compound  symmetry  case  functional  remark  result
alpha-Al$_2$O$_3$  R-3c  carbon–copper defect pair (C$_\text{O}$–Cu$_\text{i}$), charge 0, spin 1/2, about C1 symmetry, nucleus: O with 4 Al at 1.88 to 2.12 Å and 1 Cu at 2.06 Å, 2.06 Å from the atom with the most spin  r²SCAN on HSE06 geometries  in a test radical the isotropic part was over 25% off the all-electron value  a$_{iso}$(¹⁷O) -37.7 MHz; anisotropic ¹⁷O hyperfine coupling constant b (A∥ = a + 2b) -8.33 MHz
monoclinic HfO$_2$  -  lutetium–titanium defect pair (Lu$_\text{Hf}$–Ti$_\text{Hf}$), charge 0, spin 1/2, about C1 symmetry, nucleus: O with 3 Hf at 2.04 to 2.18 Å, 2.74 Å from the atom with the most spin  DD-PBE0 on HSE06 geometries  -  a$_{iso}$(¹⁷O) -8.11 MHz; anisotropic ¹⁷O hyperfine coupling constant b (A∥ = a + 2b) -7.93 MHz; oxygen-17 quadrupole coupling constant (QCC) -1.39 MHz; Voronoi spin population of the atom 0.045 electrons